| Formula | Space group | System | Functional | Isotropic part of the surface stress tensor (positive for tension) [N/m] |
|---|---|---|---|---|
| Au$_4$Ga(010) surface | No. 65 | terminated by 2 Au, with Ga beneath | r²SCAN | 1.8 |